DFT results

Mg3V2O8 (space group Cmce), W substituting for V, 1 in 4 by HSE06 -> cell parameter a 6.063 Å, cell parameter along the b axis 11.51 Å, length of lattice vector c 8.408 Å, average nearest-neighbor distance at the 4-coordinate dopant site 1.778 Å, change in average atomic volume 2.611 %
orthorhombic barium disilicide, Mn substitutional on Si ($\mathrm{Mn_{Si}}$) (site 2 of 3), 1/16 substitution by r²SCAN -> cell parameter a 8.885 Å, cell parameter along the b axis 6.854 Å, length of lattice vector c 11.61 Å, average nearest-neighbor distance at the 3-coordinate dopant site 2.562 Å, change in average atomic volume -0.238 %
MoReSe4 (space group Cm) by r2SCAN+D3(BJ) -> cell parameter a 13.16 Å, cell parameter along the b axis 3.263 Å, length of lattice vector c 5.748 Å, density 8.138 g/cm3, mean nearest-neighbour (NN) spacing 2.504 Å, angle β between the conventional lattice vectors a and c 98.61 deg
Sr2Cu2SSeF2 (space group P4mm), Mn substituting for Cu, 1 in 8 by r²SCAN -> cell parameter a 4.005 Å, length of lattice vector c 8.782 Å, average nearest-neighbor distance at the 8-coordinate dopant site 2.675 Å, change in average atomic volume 0.864 %
Cd$_{3}$HgSe$_{4}$ (space group Pmn2$_{1}$), Au substitutional on Hg ($\mathrm{Au_{Hg}}$), 1/4 substitution by r²SCAN -> cell parameter a 8.630 Å, cell parameter along the b axis 7.502 Å, length of lattice vector c 7.112 Å, average nearest-neighbor distance at the 4-coordinate dopant site 2.596 Å, change in average atomic volume -0.900 %
InGa$_{3}$PAs$_{3}$ (space group R3m) by r²SCAN -> cell parameter a 4.044 Å, length of lattice vector c 39.83 Å
ScAgTl$_{2}$F$_{6}$ (space group I4/m) by HSE06 -> cell parameter a 6.253 Å, length of lattice vector c 9.017 Å
Ti2Pt (space group I4/mmm) by r²SCAN -> cell parameter a 3.148 Å, length of lattice vector c 9.602 Å
TaTe$_{2}$ (tantalum ditelluride) (space group R3m) by r2SCAN+D3(BJ) -> cell parameter a 3.682 Å, length of lattice vector c 20.79 Å, density 8.901 g/cm3, mean nearest-neighbour (NN) spacing 2.791 Å, mean layer spacing 6.931 Å; vs experiment: TaTe2 (phase not stated): density 9.4 g/cm³ (monoclinic)
Ta$_{4}$Ga$_{2}$C (space group Pbam) by r²SCAN -> cell parameter a 7.214 Å, cell parameter along the b axis 9.911 Å, length of lattice vector c 3.077 Å, density 13.21 g/cm3, mean nearest-neighbour (NN) spacing 2.322 Å, separation of the closest pair of atoms 2.159 Å
K2NiF4-type dicalcium silicate, Ru substitutional on Si ($\mathrm{Ru_{Si}}$), 1/5 substitution by r²SCAN -> cell parameter a 3.640 Å, length of lattice vector c 11.63 Å, average nearest-neighbor distance at the 6-coordinate dopant site 1.951 Å, change in average atomic volume 4.106 %
NbS (niobium monosulfide) (space group P3m1), Li substitutional on Nb ($\mathrm{Li_{Nb}}$), 1/18 substitution by r²SCAN -> cell parameter a 3.303 Å, length of lattice vector c 3.309 Å, average nearest-neighbor distance at the 6-coordinate dopant site 2.514 Å, change in average atomic volume 0.073 %
SrCa$_{2}$Pt (space group Pnma) by r²SCAN -> cell parameter a 7.952 Å, cell parameter along the b axis 9.772 Å, length of lattice vector c 6.655 Å
MgGa$_{2}$HfO$_{6}$ (space group R3), Li substitutional on Mg ($\mathrm{Li_{Mg}}$), 1/4 substitution by r²SCAN -> cell parameter a 5.129 Å, length of lattice vector c 13.79 Å, average nearest-neighbor distance at the 6-coordinate dopant site 2.142 Å, change in average atomic volume 0.032 %
Ti$_{3}$CrN$_{4}$ (space group R$\bar{3}$m) by GGA-PBEsol -> cell parameter a 2.973 Å, length of lattice vector c 28.41 Å
LiRhF$_{6}$ (space group R$\bar{3}$), Fe substitutional on Rh ($\mathrm{Fe_{Rh}}$), 1/4 substitution by r²SCAN -> cell parameter a 4.881 Å, length of lattice vector c 13.40 Å, average nearest-neighbor distance at the 6-coordinate dopant site 1.763 Å, change in average atomic volume -1.106 %
NiCu$_{3}$ (space group R$\bar{3}$m) by r²SCAN -> cell parameter a 2.504 Å, length of lattice vector c 49.18 Å
Pt$_{2}$Si (diplatinum silicide) (space group P31m), vanadium substitutional on Pt (4-fold site), 1/18 substitution by GGA-PBEsol -> cell parameter a 6.453 Å, length of lattice vector c 3.570 Å
Li$_{2}$MnI$_{5}$ (space group Cm) by r²SCAN -> cell parameter a 11.34 Å, cell parameter along the b axis 9.213 Å, length of lattice vector c 6.825 Å
PtAuGa$_{2}$ (space group Pmc2$_{1}$) by r²SCAN -> cell parameter a 3.586 Å, cell parameter along the b axis 6.388 Å, length of lattice vector c 5.848 Å, density 13.18 g/cm3, mean nearest-neighbour (NN) spacing 2.536 Å, separation of the closest pair of atoms 2.503 Å
TaRhP (space group Pnma) by r²SCAN -> cell parameter a 6.311 Å, cell parameter along the b axis 3.735 Å, length of lattice vector c 7.160 Å
Ag2CdSiS4 (space group Pmn21), Ge substituting for Cd, 1 in 4 by r²SCAN -> cell parameter a 7.935 Å, cell parameter along the b axis 6.904 Å, length of lattice vector c 6.524 Å, average nearest-neighbor distance at the 4-coordinate dopant site 2.599 Å, change in average atomic volume 0.406 %
VCo$_{3}$Si$_{5}$ (space group I$\bar{4}$m2), Pt substitutional on Co ($\mathrm{Pt_{Co}}$) (next to 8 Si), 1/12 substitution by r²SCAN -> cell parameter a 3.780 Å, length of lattice vector c 16.37 Å, average nearest-neighbor distance at the 8-coordinate dopant site 2.477 Å, change in average atomic volume 1.932 %
Y$_{3}$SnTe$_{2}$ (space group C2/m), Zr substitutional on Y ($\mathrm{Zr_{Y}}$) (site 2 of 2), 1/15 substitution by r²SCAN -> cell parameter a 7.551 Å, cell parameter along the b axis 13.15 Å, length of lattice vector c 4.375 Å, average nearest-neighbor distance at the 6-coordinate dopant site 3.014 Å, change in average atomic volume -1.190 %